Compound  Case  Theory  Remark  Result
LaAlO3 with an amorphous structure  reaction Al-O + H2S → Al-SH + H-O of one molecule with one Al-O bond, at one 1.73 Å bond chosen for a low-energy saddle point, where the Al under attack has 4 O neighbours and the leaving O has 2 Al and 1 La, its other bonds lying at 114° and 138° to this one  r2SCAN+rVV10  a learned potential made the glass; other bonds change too; the attacked bond doesn't fully break; includes a lasting rearrangement of the glass  zero-point correction to the transition-state energy (relative to the free gas and the empty glass) 0.08 eV; zero-point correction to the reaction energy (from the free gas and the empty glass) 0.14 eV
borophosphosilicate glass with three B and two P to 14 Si (modelled as Si28B6P4O75)  reaction P-O + CH3OH → P-OCH3 + H-O of one molecule with one P-O bond, at one 1.57 Å bond picked for a low product, with the attacked P bonded to 4 O, and the leaving O to 1 P and 1 Si at an angle of 151° to the bond  r2SCAN+rVV10  the glass is a bond-switching model; the highest of 2 saddles; the H passes by way of another atom; a higher saddle may lie on the way  zero-point correction to the transition-state energy (relative to the free gas and the empty glass) -0.01 eV
La2Si2O7 with an amorphous structure  reaction Si-O + HBr → Si-Br + H-O of one molecule with one Si-O bond, breaking one 1.66 Å bond, chosen for its low saddle-point energy, between an attacked Si with 4 O ligands and a leaving O linking 2 Si at an angle of 123°  r2SCAN+rVV10  a learned potential made the glass; other bonds change too; the highest of 2 saddles; rough, as the saddle's unstable mode wasn't resolved  zero-point correction to the transition-state energy (relative to the free gas and the empty glass) 0.14 eV
non-crystalline SiOCN with 11 atom % H (represented by Si40O40N18C10H14)  reaction Si-N + H2S → Si-SH + H-N of one molecule with one Si-N bond, single typical bond, r = 1.74 Å, nearest neighbors 3 O + 1 N for the attacked Si and 1 H + 2 Si for the leaving N, θ = 107° and 139° to the bond at that N  r2SCAN+rVV10  the glass is a bond-switching model; the attacked bond doesn't fully break  zero-point correction to the transition-state energy (relative to the free gas and the empty glass) 0.03 eV; zero-point correction to the reaction energy (from the free gas and the empty glass) 0.19 eV